Calculated properties

[DFT (r2SCAN)] IrSi in Pnma, interstitial Ir (remark: the crystal distorts easily, so it may depend on the cell; may depend on the cell's size): defect relaxation volume (192-site supercell) = 17.8 Å^3, separation between the defect atom and its nearest Si neighbour = 2.30 Å, Bader charge of the Ir defect atom = -1.78 e